DFT results

DFT-LDA predicts that the (11$\bar{2}$0) surface of ZnHg$_3$CdTe$_5$ [No. 160] (thickness t = 4.5 Å) has a conduction band minimum below the vacuum level of 3.6 eV. PET-OMAD-S (machine-learned potential) gives a Se dopant on an As site in rocksalt indium arsenide [No. 225] (site fraction 1/16) a substitutional energy of -1.0 eV. r2SCAN meta-GGA gives the (11$\bar{2}$0) surface of Al$_4$CoRhRu$_2$ [No. 160] (thickness t = 10.4 Å) a DOS within ~0.2 eV of E$_F$ of 0.517 states/eV per atom. r2SCAN meta-GGA predicts that RuNbTa [No. 42] (remark: doubtful: the average over energy may be far from the value at the Fermi level itself, and can even change the other way) has a DOS within ~0.4 eV of E$_F$ of 0.827 states/eV per atom.